transition-state theory on HSE06-D3(BJ)//r2SCAN+rVV10 predicts that (cyclopentadienyl)tris(dimethylamido)zirconium adsorbed on a full inhibitor layer of (dimethylamino)trimethylsilane (bound by SiMe3(NMe2) + H* → SiC3H9* + C2H7N; 2.5 per nm²), less one molecule per cell, on amorphous HfO$_{2}$ surface with an OH density of 6.7 nm⁻² (1.19 nm² supercell) (remark: not checked against measurements; one patch of a glass that a learned potential made; with estimated vibrations) has a Arrhenius activation energy of molecular desorption (250 °C) of 1.20 eV, a log10 of the rate constant of molecular desorption in s⁻¹ (150 °C) of 4.7, a log10 of the rate constant of molecular desorption in s⁻¹ (250 °C) of 7.4 and a log10 of the rate constant of molecular desorption in s⁻¹ (350 °C) of 9.3.